Task: estimate the DFT-PBEsol result for N solute atom at the Σ3 (111) symmetric tilt grain boundary about [1-10] in fcc Ir (solute concentration at the boundary of 1 atom/0.77 nm²) (remark: the same calculation in r2SCAN missed its lab check).
Answer: lowest segregation energy, referenced to an interstitial site in bulk Ir (negative values favour segregation) -0.08 eV